First-principles data

HfB$_2$ (P6/mmm, no. 191), dissolved Li, rich limits set by the pure elements or spontaneous vacancies, ignoring other compounds by optB86b-vdW on r2SCAN geometries (remark: not checked against measurements; may not be converged with the cell's size; this route is in doubt) -> equilibrium interstitial diffusion activation energy Q in the Hf-rich limit, measured from its lowest-energy site 4.67 eV, equilibrium interstitial diffusion activation energy Q in the B-rich limit, measured from its lowest-energy site 7.80 eV
hydroxylated α-Al2O3(0001), with 5.1 terminal OH and 5.1 bridging OH per nm², reaction O-H* + GaMe3 → O-GaMe2* + CH4 (first ligand exchange), 1.37 nm² cell by HSE06-D3(BJ)//r2SCAN+rVV10 (remark: r2SCAN+rVV10 missed its lab check on barriers; includes a rearrangement after desorption) -> effective activation barrier E$_{eff}$ (maximum height of any state above any preceding state, desorption included) 0.80 eV
non-crystalline In-Ga oxide of metal composition In:Ga = 1:5, O atom (bonded to 3 Ga; 2.53 Å from the defect) at an O vacancy holding one H (charge -1; as H on metal; the missing O was bonded to 1 In and 2 Ga; nearest metals Ga at 1.3 Å, Ga at 2.0 Å, In at 2.2 Å, Ga at 3.5 Å and Ga at 3.6 Å) by DFT (r2SCAN) (remark: not checked against measurements; a learned potential made the glass; metals trap two of the electrons, and in HSE06 such forms are almost never as stable as charge +1; without the cell's charged background, about 0.2 eV higher per unit of positive charge; with the core hole its sign may differ) -> initial-state O 1s core-level binding energy shift relative to the O average in the defect-free film -0.58 eV, initial-state chemical shift of the O 1s XPS binding energy from the same atom's defect-free value -0.23 eV
Al$_6$Re (Cmcm, no. 63), $\mathrm{N_{i}}$–$\mathrm{V_{Re}}$ by r2SCAN + defect scattering theory (remark: not checked against measurements; only the initial slope, as a whole at.% may add far less; another form has nearly the same energy) -> orientationally averaged specific residual resistivity (dilute limit) 145 μΩ cm per at.%, specific residual resistivity along the a axis (dilute limit) 235 μΩ cm per at.%, b-axis residual resistivity per atomic percent in the dilute limit 99.8 μΩ cm per at.%, out-of-plane (c-axis) residual resistivity per at.%, dilute limit 101 μΩ cm per at.%
gas-phase dissociative ionization e⁻ + V(NtBu)Br3 → V(NtBu)Br2 + Br⁺ + 2 e⁻ by ωB97M-V//ωB97X-D3(BJ) (remark: not checked against measurements; far from the other functionals; the double hybrid and the other functionals disagree) -> thermodynamic threshold energy at 0 K 14.25 eV
the reaction N2H4* → 2 NH2* on Ru(0001) precovered with 1.9 chd per nm², 1.59 nm² cell, chd: 1,3-cyclohexadiene by optB88-vdW//rev-vdW-DF2 (remark: not checked against measurements) -> reaction energy E$_{rxn}$, non-interacting separate adsorbates -1.95 eV
amorphous InGaZnO4 of low density (4.75 g/cm³), O atom (bonded to 2 In and 2 Zn; to 2 In and 1 Zn without the defect; 3.04 Å from the defect) at two interstitial H from a split H2 (charge 0; as one H on metal and a hydroxyl; the metals nearest to either H are Zn at 1.6 Å, Ga at 2.5 Å, Zn at 2.5 Å, Ga at 3.2 Å and In at 3.7 Å) by DFT (r2SCAN) (remark: such values missed their lab check; a learned potential made the glass; the sign means little, as η is near 1) -> electric quadrupole coupling constant C_Q of the O-17 nucleus -2.34 MHz, EFG tensor asymmetry 0.94
amorphous SiO$_2$ (OH/Si = 1/6, modeled as Si$_{36}$O$_{75}$H$_6$), reaction Si-O + CH3OH → Si-OCH3 + H-O of one molecule with one Si-O bond, mean over 3 typical bonds by rev-vdW-DF2 on r2SCAN+rVV10 geometries (remark: barely checked against measurements; the glass is a bond-switching model; probably about 0.2 eV too low, to judge by coupled cluster on molecules; at some sites a higher saddle may lie on the way) -> activation energy E$_a$ from the lowest-energy pre-reaction state at the bond 1.81 eV
gaseous Mg(OH)(dmap), name: (1-dimethylamino-2-propoxo)(hydroxo)magnesium by G0W0@ωB97X-D3(BJ)//ωB97X-D3(BJ) (remark: not checked against measurements) -> electron binding energy of occupied level 8, numbered downward from the highest with degenerate levels taken together 13.5 eV, electron binding energy of occupied level 9, numbered downward from the highest with degenerate levels taken together 14.0 eV, electron binding energy of occupied level 10, numbered downward from the highest with degenerate levels taken together 14.5 eV, electron binding energy of occupied level 11, numbered downward from the highest with degenerate levels taken together 14.9 eV, electron binding energy of occupied level 12, numbered downward from the highest with degenerate levels taken together 14.9 eV, electron binding energy of occupied level 13, numbered downward from the highest with degenerate levels taken together 15.6 eV
adsorbate-free Al (111) facet, C atom (bonded to H and 2 C; one of 5 alike) of intact adsorbed aniline, coverage 0.91 per nm² by r2SCAN ΔSCF on r2SCAN+rVV10 geometries (remark: not checked against measurements) -> core-level C 1s binding-energy shift (relative to C bonded to H and 2 C in gaseous aniline, a mean over 5 such atoms, after adding the adsorbate-free surface's work function) -1.01 eV, initial-state part of the C 1s shift (relative to C bonded to H and 2 C in gaseous aniline, a mean over 5 such atoms, after adding the adsorbate-free surface's work function) 1.38 eV, final-state (screening) part of the C 1s shift (relative to C bonded to H and 2 C in gaseous aniline, a mean over 5 such atoms, after adding the adsorbate-free surface's work function) -2.39 eV
AlN, $\mathrm{S_{N}}$–$\mathrm{V_{N}}$, charge +1, spin 1/2, about C1 symmetry, nucleus: S with 4 Al at 2.21 to 2.27 Å, part of the defect, 2.27 Å from the atom with the most spin by DD-PBE0 on HSE06 geometries (remark: the isotropic part lacks core polarization) -> isotropic hyperfine parameter a for ³³S 2.12 MHz, anisotropic ³³S hyperfine parameter b (A∥ = a + 2b) 0.11 MHz
water-solvated [VCl$_5$(H$_2$O)] complex, octahedral, singlet by B3LYP-D4/C-PCM with no outer waters -> largest harmonic wavenumber 3794 cm^-1
Si(SiH$_3$)$_3$-Br + HF$_2$⁻ (Si-Br cleavage in water, cluster model of halogen-etched Si), no further explicit waters, etchant at 1 mol/L, associative path by ωB97M-V/C-PCM//B3LYP-D4 (remark: this method missed its lab check; the change with temperature is unreliable; rough, as its top isn't a saddle; with so few waters the barrier may be far off) -> log₁₀(k$_{TST}$/s⁻¹) per bond (80 °C, [etchant] = 1 M) 8.3
hydroxylated (0001) surface of wurtzite ZnO with 5.6 bridging OH groups per nm², surface O atom (bonded to 2 H and Zn; donating 2 H bonds to O; 0.6 Å above the adsorbate-free surface's top heavy atom) beside reacted SiH4 (split into SiH3 (on O) and H (on Zn)), coverage 0.92 per nm² by r2SCAN ΔSCF on r2SCAN+rVV10 geometries (remark: its lab check passed, but had no case like this; the slab has an unscreened polarization field; other products may be lower) -> O 1s core-level shift from the substrate line (final-state part only) 1.76 eV
[VF$_3$(OH)(H$_2$O)$_2$]⁻ in aqueous solution, distorted octahedral, triplet by B3LYP-D4/C-PCM with no outer waters -> largest harmonic wavenumber 3837 cm^-1
W (Im-3m), ordered alloy with As on 1 of 16 W sites, neutral W15As cell of symmetry Pm-3m, in tension along [100], other stresses relaxed by DFT (PBEsol) -> σ$_{true}$ (tension, ε = 15%) 23.2 GPa, σ$_{true}$ (tension, ε = 17.5%) 20.8 GPa